First-principles data

otherwise H-covered Si(001)-2×1, band of the rock of BH2 bonded to two Si (mixed with the twist of BH2 bonded to two Si; one mode per cell) at the reacting site after the step B2H6(g) → BH3* + BH3(g) (at the two atoms of one dimer (bare Si and bare Si)), 2.4 nm² cell
functional: r2SCAN+rVV10
remark: the product may have lower forms
ν̃_harm: 591 cm-1
harmonic wavenumber after deuteration (H → D): 479 cm-1